Computed values

RPBE predicts that Co occupying Si sites at the (011) twin plane in C54 TiSi2 (0.88 solute atoms per nm², with a the shortest axis and c the longest) (remark: not checked against measurements) has a lowest segregation energy relative to the same kind of site in bulk TiSi2 (negative if bound) of -0.55 eV.